DFT results

At the DFT-HSE06 level, RhFe7 [Fm-3m] shows a formation enthalpy of -0.05 eV per atom.

At the DFT (LDA) level, ZrSn3Se8 [P-3m1] (remark: doubtful: it includes the strain energy of another functional's geometry) shows a formation enthalpy of -0.52 eV per atom.

At the DFT-r2SCAN level, Ti3PtAu2 [P4/mmm] shows a formation enthalpy of -0.54 eV per atom.

At the mBEEF level, La2CCl2 [P-3m1] (remark: doubtful: it includes the strain energy of another functional's geometry) shows a formation enthalpy of -1.64 eV per atom.

At the DFT-PBEsol level, Hf5Te4 [I4/m] shows a formation enthalpy of -0.71 eV per atom.

According to DFT-r2SCAN, FeSi-type cobalt monogermanide has a formation enthalpy of -0.06 eV per atom.

At the PET-OMat-S (machine-learned potential) level, Tl3AgH4 [Imm2] shows a formation enthalpy of 0.27 eV per atom.

At the r2SCAN+rVV10 level, In2Al5P6As [R3m] (remark: doubtful: it includes the strain energy of another functional's geometry) shows a formation enthalpy of -0.58 eV per atom.

At the DFT-r2SCAN level, Cd6Hg2Se5Te3 [P3m1] shows a formation enthalpy of -0.55 eV per atom.

According to MS2, CdSiSbAs [I212121] (remark: doubtful: it includes the strain energy of another functional's geometry) has a formation enthalpy of 0.04 eV per atom.

At the DFT-HSE06 level, Ti5Se6Te4 [P-3m1] (remark: doubtful: it includes the strain energy of another functional's geometry) shows a formation enthalpy of -1.10 eV per atom.

At the DFT (LDA) level, CoAgSn2 [P-3m1] (remark: doubtful: it includes the strain energy of another functional's geometry) shows a formation enthalpy of -0.03 eV per atom.

At the DFT-PBEsol level, Mg2LiAlTe4 [I-42m] shows a formation enthalpy of -0.74 eV per atom.

According to DFT-HSE06, Sc5PdIn4 [P4/mmm] (remark: doubtful: it includes the strain energy of another functional's geometry) has a formation enthalpy of -0.62 eV per atom.

According to PET-OMat-S (machine-learned potential), TiFe2CoNi [P4mm] has a formation enthalpy of -0.05 eV per atom.

According to DFT-PBEsol, NaAgBaCoV2O8 [P3m1] has a formation enthalpy of -2.06 eV per atom.

At the DFT-r2SCAN level, Ta3Cd2 [I4/mmm] shows a formation enthalpy of 0.18 eV per atom.

According to DFT-PBEsol, SrMgGa4 [P-6m2] has a formation enthalpy of -0.36 eV per atom.

At the DFT-PBEsol level, Zr3AlC [Pm-3m] shows a formation enthalpy of -0.59 eV per atom.

According to SevenNet-0+D3(BJ) (machine-learned potential), BiAlO3 [R3m] has a formation enthalpy of -2.22 eV per atom.

According to PET-OMat-S (machine-learned potential), VHf4S4Se6 [P3m1] (remark: doubtful: it includes the strain energy of another functional's geometry) has a formation enthalpy of -1.23 eV per atom.

At the TM level, MgZnCu2N [P4/mmm] shows a formation enthalpy of 0.35 eV per atom.

At the PET-OMat-S (machine-learned potential) level, MgVN2 [P6_3/mmc] shows a formation enthalpy of -1.00 eV per atom.

According to DFT-PBEsol, SrCuIn3 [I4mm] has a formation enthalpy of -0.32 eV per atom.

At the GAM level, BiSb3Te6 [C2/c] (remark: doubtful: it includes the strain energy of another functional's geometry) shows a formation enthalpy of 0.20 eV per atom.

According to DFT-PBEsol, Ba2CdSeO6 [Fm-3m] has a formation enthalpy of -1.84 eV per atom.

At the WC level, SnSb2Se2Te2 [I-4m2] (remark: doubtful: it includes the strain energy of another functional's geometry) shows a formation enthalpy of -0.11 eV per atom.

At the optB88-vdW level, Sr2Cu2SiGe3 [Amm2] shows a formation enthalpy of -0.40 eV per atom.

According to BEEF-vdW, LaPt [P6_3/mmc] has a formation enthalpy of -1.12 eV per atom. Measurements on LaPt (Cmcm) find a formation enthalpy of -199 kJ/mol (298 K, high temperature calorimetry).

At the MS1 level, CaHgGe [Pnma] (remark: doubtful: it includes the strain energy of another functional's geometry) shows a formation enthalpy of -0.54 eV per atom.

According to MACE-MPA-0 (machine-learned potential), Ga2AlN3 [Cm] (ordered, space group Cm, 39% unlike pairs) has a formation enthalpy of -0.84 eV per atom.

At the PET-OMat-S (machine-learned potential) level, K2PdMg2Cl8 [C2/m] shows a formation enthalpy of -1.70 eV per atom.